Computed values

PbPd(CO3)2 [P-1, No. 2] by r²SCAN with spin-orbit coupling -> spin splitting at the top of the valence band with the r2SCAN meta-GGA 0.000 meV, Rashba parameter at the VBM (r2SCAN) 0.00 eV Å, r²SCAN spin-splitting energy ΔE at the CBM 0.000 meV, r²SCAN conduction-band-edge Rashba constant 0.00 eV Å, valley splitting at the valence band maximum (r2SCAN) 0.000 meV
TaNbTe2I2 [Cm, No. 8] by r²SCAN with spin-orbit coupling -> spin splitting at the top of the valence band with the r2SCAN meta-GGA 21 meV, Rashba parameter at the VBM (r2SCAN) 0.13 eV Å, single-axis spin fraction at the valence band edge in r²SCAN 91 %, r2SCAN overall share of valence-band-edge spins along a single axis 91 %, r²SCAN spin-splitting energy ΔE at the CBM 25 meV
IrI2Cl [C2/m, No. 12] by r²SCAN with spin-orbit coupling -> spin splitting at the top of the valence band with the r2SCAN meta-GGA 0.000 meV, Rashba parameter at the VBM (r2SCAN) 0.00 eV Å, r²SCAN spin-splitting energy ΔE at the CBM 0.000 meV, r²SCAN conduction-band-edge Rashba constant 0.00 eV Å, valley splitting at the valence band maximum (r2SCAN) 0.000 meV
Ga4SnTeSe3 [Pnma, No. 62] by r²SCAN with spin-orbit coupling -> spin splitting at the top of the valence band with the r2SCAN meta-GGA 0.000 meV, Rashba parameter at the VBM (r2SCAN) 0.00 eV Å, r²SCAN spin-splitting energy ΔE at the CBM 0.000 meV, r²SCAN conduction-band-edge Rashba constant 0.00 eV Å, valley splitting at the valence band maximum (r2SCAN) 0.000 meV
lithium gold sulfide (Li3AuS2) [Ibam, No. 72] by r²SCAN with spin-orbit coupling -> spin splitting at the top of the valence band with the r2SCAN meta-GGA 0.000 meV, Rashba parameter at the VBM (r2SCAN) 0.00 eV Å, r²SCAN spin-splitting energy ΔE at the CBM 0.000 meV, r²SCAN conduction-band-edge Rashba constant 0.00 eV Å, valley splitting at the valence band maximum (r2SCAN) 0.000 meV
Aurivillius-phase barium bismuth tantalate [I4/mmm, No. 139] by r²SCAN with spin-orbit coupling -> spin splitting at the top of the valence band with the r2SCAN meta-GGA 0.000 meV, Rashba parameter at the VBM (r2SCAN) 0.00 eV Å, r²SCAN spin-splitting energy ΔE at the CBM 0.000 meV, r²SCAN conduction-band-edge Rashba constant 0.00 eV Å, valley splitting at the valence band maximum (r2SCAN) 0.000 meV
GeTe3I2 [P-3m1, No. 164] by r²SCAN with spin-orbit coupling -> spin splitting at the top of the valence band with the r2SCAN meta-GGA 0.000 meV, Rashba parameter at the VBM (r2SCAN) 0.00 eV Å, r²SCAN spin-splitting energy ΔE at the CBM 0.000 meV, r²SCAN conduction-band-edge Rashba constant 0.00 eV Å, valley splitting at the valence band maximum (r2SCAN) 0.000 meV
antimony telluride iodide [P3m1, No. 156] by r²SCAN with spin-orbit coupling -> spin splitting at the top of the valence band with the r2SCAN meta-GGA 175 meV, Rashba parameter at the VBM (r2SCAN) 1.81 eV Å, single-axis spin fraction at the valence band edge in r²SCAN 50 %, r2SCAN overall share of valence-band-edge spins along a single axis 50 %, r²SCAN spin-splitting energy ΔE at the CBM 212 meV
magnesium zirconium nitride (MgZrN2) [P-6m2, No. 187] by r²SCAN with spin-orbit coupling -> spin splitting at the top of the valence band with the r2SCAN meta-GGA 0.000 meV, Rashba parameter at the VBM (r2SCAN) 0.00 eV Å, r²SCAN spin-splitting energy ΔE at the CBM 67 meV, valley splitting at the valence band maximum (r2SCAN) 0.000 meV
ZnPtTeO6 [P321, No. 150] by r²SCAN with spin-orbit coupling -> spin splitting at the top of the valence band with the r2SCAN meta-GGA 1 meV, r²SCAN spin-splitting energy ΔE at the CBM 0.000 meV, r²SCAN conduction-band-edge Rashba constant 0.03 eV Å, valley splitting at the valence band maximum (r2SCAN) 1 meV
AgGe2SbTe4 [R3m, No. 160] by r²SCAN with spin-orbit coupling -> spin splitting at the top of the valence band with the r2SCAN meta-GGA 108 meV, r²SCAN spin-splitting energy ΔE at the CBM 2 meV, r²SCAN conduction-band-edge Rashba constant 0.28 eV Å, r²SCAN single-axis weight of the spin polarisation at the bottom of the conduction band 86 %, overall single-axis fraction of the CBM spin texture (r2SCAN) 57 %
calcium bismuth bromide (CaBi2Br2) [P-3m1, No. 164] by r²SCAN with spin-orbit coupling -> spin splitting at the top of the valence band with the r2SCAN meta-GGA 0.000 meV, Rashba parameter at the VBM (r2SCAN) 0.00 eV Å, r²SCAN spin-splitting energy ΔE at the CBM 0.000 meV, r²SCAN conduction-band-edge Rashba constant 0.00 eV Å, valley splitting at the valence band maximum (r2SCAN) 0.000 meV